AlInN₂(010) [wurtzite (10-10)]/HfS₂(0001) interface | r²SCAN+rVV10 with HSE06 band edges | valence offset (film less substrate): 0.570 eV | conduction offset (film less substrate): 1.24 eV
AlN(112̄0)/AlGa₃N₄(010) [wurtzite (11-20)] interface | r²SCAN+rVV10 with HSE06 band edges | valence offset (film less substrate): -0.638 eV | conduction offset (film less substrate): 1.27 eV
Sr₃Sn₂O₇(100)/Si(110) interface | r²SCAN+rVV10 with HSE06 band edges | valence offset (film less substrate): -3.17 eV | conduction offset (film less substrate): -0.160 eV
Ba₄As₂O(001)/CaS(100) interface | r²SCAN+rVV10 with HSE06 band edges | valence offset (film less substrate): 1.69 eV | conduction offset (film less substrate): -0.574 eV
NdCuS₂(001)/CdTe(110) interface | r²SCAN+rVV10 with HSE06 band edges (remark: 4f levels left out) | valence offset (film less substrate): -0.0654 eV | conduction offset (film less substrate): 0.714 eV
Pnnm RuAs2(001) on Fd-3m Ge(110), fit 3 | r²SCAN+rVV10 with HSE06 band edges | valence offset (film less substrate): -0.590 eV | conduction offset (film less substrate): -0.262 eV
cubic PbTiO₃(100)/GaAs(100) interface, coincidence cell 2 | r²SCAN+rVV10 with HSE06 band edges | valence offset (film less substrate): -1.87 eV | conduction offset (film less substrate): -0.465 eV
Fm-3m SnF3(111) on P63mc PbI2(0001) [4H polytype] | r²SCAN+rVV10 with HSE06 band edges | valence offset (film less substrate): -0.865 eV | conduction offset (film less substrate): 0.908 eV
R-3m KErS2(10-14) on P63/mmc WSe2(0001) | r²SCAN+rVV10 with HSE06 band edges (remark: 4f levels left out) | valence offset (film less substrate): -0.393 eV | conduction offset (film less substrate): 1.39 eV
Th₃N₄(0001)/Ge(111) interface | r²SCAN+rVV10 with HSE06 band edges | valence offset (film less substrate): -1.22 eV | conduction offset (film less substrate): 0.339 eV
HgCdTe₂(100) [zincblende (110)]/Ba₂CaWO₆(112) interface | r²SCAN+rVV10 with HSE06 band edges | valence offset (film less substrate): 2.77 eV | conduction offset (film less substrate): -1.04 eV
Immm Li2PdO2(001) on I4/mcm BaTe2(100) | r²SCAN+rVV10 with HSE06 band edges | valence offset (film less substrate): -1.91 eV | conduction offset (film less substrate): 0.259 eV
Ca₂Ge(001)/Ca₂Si(001) interface | r²SCAN+rVV10 with HSE06 band edges | valence offset (film less substrate): 0.118 eV | conduction offset (film less substrate): 0.136 eV
InGa₃N₄(010) [wurtzite (11-20)]/LiBr(100) interface | r²SCAN+rVV10 with HSE06 band edges | valence offset (film less substrate): 1.41 eV | conduction offset (film less substrate): -2.53 eV
Pnma Ca2Ge(001) on P42/nmc HfO2(001) | r²SCAN+rVV10 with HSE06 band edges | valence offset (film less substrate): 5.21 eV | conduction offset (film less substrate): -0.395 eV
CuAlTe₂(110)/Sb₂Te₃(0001) interface | r²SCAN+rVV10 with HSE06 band edges | valence offset (film less substrate): -0.101 eV | conduction offset (film less substrate): 1.80 eV
LaOCl(001)/GaAs(110) interface, coincidence cell 2 | r²SCAN+rVV10 with HSE06 band edges | valence offset (film less substrate): -2.79 eV | conduction offset (film less substrate): 1.50 eV
MnTe(112̄0)/hexagonal CdSe(101̄0) interface | r²SCAN+rVV10 with HSE06 band edges | valence offset (film less substrate): 1.24 eV | conduction offset (film less substrate): 0.847 eV
Li₃Sb(110)/CuGaS₂(101) interface | r²SCAN+rVV10 with HSE06 band edges | valence offset (film less substrate): 0.918 eV | conduction offset (film less substrate): -0.237 eV
Sr₂Nb₂O₇(010)/AlP(100) interface, coincidence cell 2 | r²SCAN+rVV10 with HSE06 band edges | valence offset (film less substrate): -2.90 eV | conduction offset (film less substrate): -1.11 eV
I-42m Cu2ZnSiTe4(001) on Pm-3m BaSnO3(100) | r²SCAN+rVV10 with HSE06 band edges | valence offset (film less substrate): 1.79 eV | conduction offset (film less substrate): 0.0791 eV
Pm-3m BaZrO3(100) on I4/mmm Ba2ZnN2(001), fit 3 | r²SCAN+rVV10 with HSE06 band edges | valence offset (film less substrate): -2.09 eV | conduction offset (film less substrate): 1.40 eV
BeS(110)/CdP₂(010) interface | r²SCAN+rVV10 with HSE06 band edges | valence offset (film less substrate): -2.23 eV | conduction offset (film less substrate): -0.271 eV
I-42d CuGaS2(110) on Fm-3m GeTe(110) | r²SCAN+rVV10 with HSE06 band edges | valence offset (film less substrate): -0.966 eV | conduction offset (film less substrate): 0.936 eV